## otherwise clean Si(001)-2×1, calculated in a cell of four dimers, reaction Cl* + H* → HCl(g) (recombinative desorption) at the two atoms of one dimer (Si-Cl and Si-H), 1.18 nm² cell
r²SCAN+rVV10 results
zero-point correction to the reaction energy (to the separated products): -0.08 eV